First-principles data

Q: What does PET-OMAD-S (machine-learned potential) give for Cd2SeTe2Zn [#21]?
A: The mean atomic volume is 26.7 Å^3/atom.

Q: What does HSE06+D3(BJ) give for F6NO2Os [#65] (P = 6 GPa)?
A: The mean atomic volume is 11.3 Å^3/atom.

Task: estimate the r2SCAN result for Cs2F5Zn [#123] ((001) plane strained biaxially by -1%).
Answer: mean atomic volume 21.1 Å^3/atom

Q: What does r2SCAN give for MgLaAgP2 [Cm]?
A: The mean atomic volume is 22.1 Å^3/atom.

Task: estimate the PET-OMat-S (machine-learned potential) result for CGaMo2 MAX phase [#194] (+2% strain applied along the [1-100] axis).
Answer: mean atomic volume 13.6 Å^3/atom

Task: estimate the SOGGA result for ordered Mg0.5Cd0.5O [#160] (P = 4 GPa).
Answer: mean atomic volume 13.4 Å^3/atom

Q: What does HSE06 give for CGe6Si [#156] ((0001) plane strained biaxially by +1.5%)?
A: The mean atomic volume is 20.3 Å^3/atom.

Task: estimate the optB88-vdW result for AlAs3GaIn2Sb [#25].
Answer: mean atomic volume 28.3 Å^3/atom

Task: estimate the r2SCAN+rVV10 result for Fe5Ti [#216] (P = 5 GPa) (remark: doubtful).
Answer: mean atomic volume 12.3 Å^3/atom

Q: What does HSE06 give for Mg4SSeTe3Zn [#8]?
A: The mean atomic volume is 28.9 Å^3/atom.

Task: estimate the r2SCAN result for Al3CuGe2Sc3 [#189].
Answer: mean atomic volume 17.2 Å^3/atom

Task: estimate the PBEsol result for In3Sn2 [#164].
Answer: mean atomic volume 28.2 Å^3/atom

Task: estimate the MACE-MPA-0+D3(BJ) (machine-learned potential) result for Cd2MgTe6Zn3 [#8].
Answer: mean atomic volume 31.5 Å^3/atom

Task: estimate the optB88-vdW result for HTaTe2 [#160].
Answer: mean atomic volume 21.3 Å^3/atom

Q: What does PET-OMat-S+D3(BJ) (machine-learned potential) give for O8TaTi2Y [#119]?
A: The mean atomic volume is 12.5 Å^3/atom.

Task: estimate the HSE06 result for HgPbTe2 [#31] (P = 1 GPa).
Answer: mean atomic volume 33.0 Å^3/atom